Simulation summary

1. AlAs (aluminum arsenide), H_As, neutral, H relaxed off the site, like an interstitial beside a vacancy, 1e20 defects/cm³: r²SCAN + T-matrix and Boltzmann transport (remark: this method missed its lab check) κ_L (300 K, defect mass perturbation only) 55.5 W/m-K, LTC at room temperature with the defect modelled solely by changes in interatomic force constants 24.7 W/m-K
2. ZrO2 (Pca2₁) doped with Ce at 6.25% of the cation sublattice, (111) film at +1% biaxial strain, one quasi-random Zr30Ce2O64 cell: HSE06 on r²SCAN+rVV10 geometries (remark: not checked against measurements) calculated energy band gap (counting any defect levels) 3.93 eV
3. dissociative electron attachment to gas-phase TeCl(NCO) producing TeCl⁻ and NCO: CCSD(T)//ωB97X-D3(BJ) (remark: not checked against measurements) 0 K thermochemical limit for the reaction 0.19 eV
4. fluorinated α-Al2O3(0001) with 15.3×10¹⁴ F/cm², reaction Al(acac)* + F* + Sn(acac)2(g) → Al(acac)2* + SnF(acac)(g) at a top Al atom (originally bonded to 3 O and 3 F), 1.37 nm² cell: RPBE//r²SCAN+rVV10 (remark: not checked against measurements; a state may be metastable) reaction energy of the ligand uptake step -1.12 eV